Calculated properties

According to rev-vdW-DF2, the band of the N-H stretch of weakly hydrogen-bonded NH bonded to two Si (one mode per cell) at the reacting site before the step N-H* + SiMe3Cl → N-SiMe2Cl* + CH4 on (0001) surface of β-Si₃N₄ bearing 6.0 NH₂ and 6.0 NH per square nanometer (1.5 nm² surface cell) (remark: such values missed their lab check in r2SCAN+rVV10) has a harmonic frequency ω of 3261 cm^-1. At the rev-vdW-DF2 level, the band of the rock of CH3 bonded to N (mixed with the rock of CH3 bonded to C; the 2nd highest in wavenumber of 3 such; 5 modes per cell) at the reacting site after the step N-H* + Hf(NEtMe)4 → N-Hf(NEtMe)3* + HNEtMe on saturated AlN(10-10) with one Al–NH₂ bond per topmost Al and one N–H bond per topmost N (0.9 nm² surface cell) (remark: the product may have lower forms) shows a harmonic band position averaged over modes with intensities as weights of 1105 cm^-1. According to RPBE at r2SCAN's lattice, Si on Hf's site next to interstitial H in HfZrO4 in Pc (polar orthorhombic phase, Hf and Zr in alternate (001) planes, charge +1, C1 symmetry, local vibrational mode: the 2nd highest of 2, a bend or wag of H across its bond to O) (remark: the structure may be metastable in r2SCAN) has a harmonic frequency ω of 1189 cm^-1. According to GGA-PBEsol, the band of the antisymmetric Hf-Cl stretch of Cl bonded to Hf (the higher in wavenumber of 2 such; one mode per cell) at the reacting site after the step Hf-O-H* + HfCl4 → Hf-O-HfCl3* + HCl (earlier: HfCl4 binds at O-H and loses Cl as HCl, then H2O replaces the grafted group's Cl with OH, releasing HCl (three times)) on α-cristobalite SiO2(101) with 4.9 single silanols per nm² (1.6 nm² cell) (remark: such values missed their lab check in r2SCAN+rVV10; the product may have lower forms; less sure, as it couples to atoms that were held) has a harmonic frequency ω of 385 cm^-1. According to r²SCAN, the H-vacancy pair (Hᵢ–V_{O}) in α-Al₂O₃ (charge -1, C1 symmetry, local vibrational mode: the 3rd highest of 3) has a harmonic frequency ω of 966 cm^-1. According to r²SCAN, the H-B pair (Hᵢ–B_{Ga}) in alpha-GaN (charge +1, Cs symmetry, local vibrational mode: the 7th highest of 13) (remark: may lie within the host's longitudinal optical band) has a harmonic frequency ω of 757 cm^-1 and a harmonic wavenumber ν̃ after ¹¹B → ¹⁰B isotope substitution of the defect boron atom of 777 cm^-1. According to RPBE at r2SCAN's lattice, the N-Ge pair (N_{Si}–Ge_{Si}) in c-Si (charge +1, C3v symmetry, local vibrational mode: the only one, 2-fold degenerate) (remark: may depend on the cell's size and k-points) has a harmonic frequency ω of 520 cm^-1. At the PBEsol at r2SCAN's lattice level, C at the O position (C_{O}) in baddeleyite-type HfO₂ (charge +3, at a 3-fold site of O, C1 symmetry, local vibrational mode: the highest of 2) (remark: its lab check passed, but had no case like this) shows a harmonic frequency ω of 1026 cm^-1. According to RPBE at r2SCAN's lattice, B on Si's site next to F on O's site in HfSiO4 in I41/amd (charge 0, Cs symmetry, local vibrational mode: the 3rd highest of 3, in a phonon gap) (remark: its lab check passed, but had no case like this) has a harmonic frequency ω of 700 cm^-1. According to r²SCAN, the H-Na pair (Hᵢ–Na_{Zn}) in zincite (ZnO) (charge 0, Cs symmetry, local vibrational mode: the 3rd highest of 4, a bend or wag of H across its bond to O) has a harmonic frequency ω of 840 cm^-1 and a wavenumber ν̃ in the harmonic approximation for ²H on the defect's H site of 621 cm^-1. According to HSE06 at r2SCAN's lattice, C at the O position (C_{O}) in beta-Ga₂O₃ in C2/m, monoclinic (charge 0, at a 3-fold site of O, Cs symmetry, local vibrational mode: the only one) (remark: its lab check passed, but had no case like this; may lie within the host's longitudinal optical band) has a harmonic frequency ω of 829 cm^-1. According to PBEsol at r2SCAN's lattice, the H-Cl pair (Hᵢ–Cl_{O}) in baddeleyite (ZrO₂) (charge +2, at a 3-fold site of O, C1 symmetry, local vibrational mode: the highest of 2, mainly a stretch of O-H) has a harmonic frequency ω of 3341 cm^-1. At the ωB97X-D3(BJ) level, gaseous MoCl2Br⁺ (triplet, cation of: bromodichloromolybdenum) shows a harmonic wavenumber of normal mode 1 of 6 in order of increasing frequency of 18 cm^-1, a harmonic wavenumber of normal mode 2 of 6 in order of increasing frequency of 59 cm^-1, a harmonic wavenumber of normal mode 3 of 6 in order of increasing frequency of 110 cm^-1, a harmonic wavenumber of normal mode 4 of 6 in order of increasing frequency of 355 cm^-1, a harmonic wavenumber of normal mode 5 of 6 in order of increasing frequency of 486 cm^-1 and a harmonic wavenumber of normal mode 6 of 6 in order of increasing frequency of 503 cm^-1. At the r2SCAN+rVV10 level, the band of the umbrella of SiH3 bonded to Ge (one mode per cell) at the reacting site after the step SiH4(g) → SiH3* + H* (at two bonded surface atoms (bare Ge and bare Ge)) on Ge(110) slab with H atoms on the remaining surface sites (1.4 nm² surface cell) (remark: the product may have lower forms) shows a harmonic frequency ω of 853 cm^-1 and a harmonic frequency with H replaced by D of 631 cm^-1. At the ωB97X-D3(BJ) level, gaseous Co(CO)⁻ (triplet, anion of: carbonylcobalt) shows a harmonic wavenumber of normal mode 1 of 4 in order of increasing frequency of 303 cm^-1, a harmonic wavenumber of normal mode 2 of 4 in order of increasing frequency of 306 cm^-1, a harmonic wavenumber of normal mode 3 of 4 in order of increasing frequency of 541 cm^-1 and a harmonic wavenumber of normal mode 4 of 4 in order of increasing frequency of 1895 cm^-1. According to ωB97X-D3(BJ), gaseous ReO2H⁻ (doublet, anion of: hydridodioxorhenium) has a harmonic wavenumber of normal mode 1 of 6 in order of increasing frequency of 258 cm^-1, a harmonic wavenumber of normal mode 2 of 6 in order of increasing frequency of 269 cm^-1, a harmonic wavenumber of normal mode 3 of 6 in order of increasing frequency of 695 cm^-1, a harmonic wavenumber of normal mode 4 of 6 in order of increasing frequency of 949 cm^-1, a harmonic wavenumber of normal mode 5 of 6 in order of increasing frequency of 1021 cm^-1 and a harmonic wavenumber of normal mode 6 of 6 in order of increasing frequency of 1962 cm^-1.